Simulation summary

Formula  Symmetry  Theory  Formation energy [eV atom⁻¹]
ordered CdGe₀.₅Sn₁.₅Se₃  No. 12  PET-OMAD-S (machine-learned potential)  -0.4
In3Ga2As5  R3m  MACE-MPA-0 (machine-learned potential)  -0.3